DFT results

In₆Se₅S (Cm), two-dimensional structure, 1-layer
functional: SevenNet-0+D3(BJ) (machine-learned potential)
cleaving energy: 0.28 J m-2

In₂TeSe (P3m1), two-dimensional structure, 1-layer
functional: r²SCAN+D3(BJ)
cleaving energy: 0.25 J m-2

thallium(I) oxide (R3̄m), two-dimensional structure, 1-layer
functional: PBE+D3(BJ)
cleaving energy: 0.39 J m-2

3R-MoSSe (R3m), two-dimensional structure, 3 ML
functional: PBE+D3(BJ)
cleaving energy: 0.65 J m-2

Mg2H2O3 (P-3m1), sheet, 2 layers
functional: CHGNet 0.3.0+D3(BJ) (machine-learned potential)
cleaving energy: 0.34 J m-2

indium monosulfide (P6₃/mmc), two-dimensional structure, 4 ML
functional: PET-MAD-S 1.6+D3(BJ) (machine-learned potential)
cleaving energy: 0.32 J m-2

Bi₂In₂As₃Br₃ (Cm), two-dimensional structure, 1-layer
functional: PBE+D3(BJ)
cleaving energy: 0.42 J m-2

GeBi2Te4 (R3m), sheet, 2 layers
functional: DFT-LDA
cleaving energy: 0.39 J m-2

ReWS₄ (Pm), two-dimensional structure, 1-layer
functional: PBE+D3(BJ)
cleaving energy: 0.58 J m-2

graphite (C) (P63/mmc), sheet, 1 layer
functional: rev-vdW-DF2
cleaving energy: 0.36 J m-2

gallium(II) sulfide (R3̄m), two-dimensional structure, 1-layer
functional: DFT-LDA
cleaving energy: 0.14 J m-2

In2GaSe3 (Cm), sheet, 2 layers
functional: PBE+D3(BJ)
cleaving energy: 0.32 J m-2

1T-tin diselenide (P3̄m1), two-dimensional structure, 2 ML
functional: PBE+D3(BJ)
cleaving energy: 0.37 J m-2

WMoTe4 (Pmn21), sheet, 2 layers
functional: PBE+D3(BJ)
cleaving energy: 0.60 J m-2

HfZrS₄ (C2/m), two-dimensional structure, 2 ML
functional: MACE-MPA-0+D3(BJ) (machine-learned potential)
cleaving energy: 0.40 J m-2

2H-WS2 (P63/mmc), sheet, 1 layer
functional: DFT-LDA
cleaving energy: 0.34 J m-2

2H-tin disulfide, two-dimensional structure, 1-layer
functional: SevenNet-0+D3(BJ) (machine-learned potential)
cleaving energy: 0.27 J m-2

2H-molybdenum ditelluride, two-dimensional structure, 4 ML
functional: r²SCAN+rVV10
cleaving energy: 0.38 J m-2

Pt₃S₂Se₄ (C2/m), two-dimensional structure, 2 ML
functional: PBE+D3(BJ)
cleaving energy: 0.64 J m-2

α-germanium selenide, two-dimensional structure, 3 ML
functional: rev-vdW-DF2
remark: doubtful
cleaving energy: 0.46 J m-2

SnSSe (C2/m), two-dimensional structure, 1-layer
functional: PBE+D3(BJ)
cleaving energy: 0.33 J m-2

tungsten difluoride dioxide (Pmc2₁), two-dimensional structure, 2 ML
functional: rev-vdW-DF2
cleaving energy: 0.05 J m-2

nickel phosphorus trisulfide (C2/m), two-dimensional structure, 1-layer
functional: PBE+D3(BJ)
remark: not the ground state
cleaving energy: 0.38 J m-2

HfTaSSe₃ (Cm), two-dimensional structure, 2 ML
functional: PBE+D3(BJ)
cleaving energy: 0.54 J m-2

WMoS₂Te₂ (Cm), two-dimensional structure, 1-layer
functional: PET-OMat-S+D3(BJ) (machine-learned potential)
cleaving energy: 0.52 J m-2

SnPtS2Se2 (Pm), sheet, 2 layers
functional: GGA-PBEsol
remark: doubtful: it includes the strain energy of another functional's geometry
cleaving energy: 0.15 J m-2

Hf₃S₄Se₂ (Cm), two-dimensional structure, 2 ML
functional: PBE+D3(BJ)
cleaving energy: 0.43 J m-2

CdI2-type iron(II) bromide (P3̄m1), two-dimensional structure, 2 ML
functional: DFT-LDA
cleaving energy: 0.22 J m-2

Nb3Br8 (R-3m), sheet, 3 layers
functional: PET-OMat-S+D3(BJ) (machine-learned potential)
cleaving energy: 0.27 J m-2

antimony sulfide (R3̄m), two-dimensional structure, 3 ML
functional: PBE+D3(BJ)
cleaving energy: 0.36 J m-2

MgZnI₄ (P2/m), two-dimensional structure, 2 ML
functional: PET-MAD-S 1.6+D3(BJ) (machine-learned potential)
cleaving energy: 0.23 J m-2

W₂Mo₂S₇Se (Pm), two-dimensional structure, 2 ML
functional: PET-OMAD-S+D3(BJ) (machine-learned potential)
cleaving energy: 0.92 J m-2